Simulation summary

Ta8Nb (I4/mmm, no. 139) was studied in r²SCAN, where its ε1 at 633 nm equals -4.3 and its imaginary permittivity ε″ at 633 nm equals 6.7.